Calculated properties

Q: What does r²SCAN+rVV10 give for the Ge3SbTe2 (01-13) surface (P-3m1, trigonal)?
A: The γ_surf is 0.42 J m⁻².

Q: What does r²SCAN+rVV10 give for Al4GeSiTe2 (I-4)?
A: The bulk modulus K is 59 GPa.

Q: What does r²SCAN, for the best-conducting or the mean polarisation give for Mn5Fe3Si16 (P4/mmm, tetragonal) (wavelength: 633, thickness: 10) (remark: above a zero of ε1 at 0.70 eV that is too damped to count)?
A: The lowest plasmon energy (best-conducting or mean polarization) is 21.25 eV.

Task: estimate the r2SCAN meta-GGA result for Pd2OCl2 (I41/amd).
Answer: ΔHf -0.61 eV/atom

Q: What does r2SCAN meta-GGA give for Pd2ThS4 (I41/a, tetragonal)?
A: The volume per atom is 20.2 Å³/atom.

Q: What does HSE06 hybrid DFT give for Cs2WO2F4 (Cm)?
A: The computed min. direct gap is 5.92 eV and the computed band gap including spin-orbit coupling is 5.81 eV.

Q: What does HSE06 hybrid DFT give for NF3·HF (P-1)?
A: The computed VBM–CBM gap is 8.85 eV.

Task: estimate the r²SCAN+rVV10 result for BiAlSe2 (R-3m, rhombohedral).
Answer: degree of current spin polarization (negative when minority-spin dominated) 0.00 %, square root of the Fermi-surface average of v_F² 12.62 10⁵ m/s, lowest intraband plasma frequency over all polarization directions 0.71 eV, resistivity × mean free path (ρλ) 29.6 10⁻¹⁶ Ω m², resistivity–mean free path product along the most favorable axis 19.9 10⁻¹⁶ Ω m² and ωp,a 5.60 eV